{"formula": "bare cubic TaN(100), distorted", "case": "O atom (bonded to Mo, and to Ta of the surface) of intact adsorbed MoOCl4, coverage 0.65 per nm²", "xc": "r2SCAN+rVV10", "remark": "the thin slab distorts; the surface is metastable, as it has a lower form; partly dissociated, with a bond stretched by over 18%; at best metastable, as a reacted form is lower", "oxygen–molybdenum bond length [Å]": 2.02, "d(O–Ta_surf) [Å]": 1.85, "height above the topmost non-hydrogen atom of the adsorbate-free surface [Å]": 1.6}
{"formula": "hydroxylated β-Ga2O3(010) at a terminal OH coverage of 5.8 nm⁻² and a bridging OH coverage of 5.8 nm⁻²", "case": "surface O atom (bonded to Mo of the adsorbate; accepting an H bond from O; 1.6 Å above the adsorbate-free surface's top heavy atom) beside reacted MoF6 (split into F5MoO (with O from the slab, on Ga) and F (on Ga)), adsorbed at a surface density of 0.73 × 10¹⁴ per cm²", "xc": "r2SCAN+rVV10", "remark": "other products may be lower", "length of the O-Mo bond to the adsorbed species [Å]": 1.70, "H···A hydrogen-bond length (accepted from O) [Å]": 1.58}
{"formula": "bare Pt(111)", "case": "O atom (bonded to Mo, and to Pt of the surface) of intact adsorbed MoO2Cl2, coverage 0.94 per nm²", "xc": "r2SCAN+rVV10", "remark": "partly dissociated, with a bond stretched by over 18%", "oxygen–molybdenum bond length [Å]": 1.77, "d(O–Pt_surf) [Å]": 2.09, "height above the topmost non-hydrogen atom of the adsorbate-free surface [Å]": 2.1}